Calculated properties

We ran PET-OMat-S (machine-learned potential) on tetragonal CaTaNbRu3 (I4/mmm) and found that its formation energy is -0.2 eV/atom.
We ran DFT (PBEsol) on tetragonal Ta4FeP (P4/mcc) (ε_biax = -2.4% in the (001) plane) and found that its volume is 15 Å³/atom.